Computed values

| Crystal | Space group | Theory | Result |
|---|---|---|---|
| Er2Ir3Si5 | Ibam, no. 72 | DFT-PBE | average volume per atom 17 Å3/atom |
| Mg2HgF6 | C2/m | a fit to the RPA's screening (on r²SCAN's bands) | inverse screening radius 1.40 Å⁻¹ |
| Ba4Co2Ga2O11 | R-3m, no. 166 | r²SCAN+U | max. atomic moment 2.89 Bohr magnetons; μ_0M_s 0.00 T; magnetic energy difference ΔE = E_other − E_FM (lowest-energy other order) -41 meV per magnetic atom |
| CsGa2Ir2 | I4/mmm, no. 139 | DFT-r2SCAN | shear modulus 36 GPa; elastic modulus (E) 96 GPa |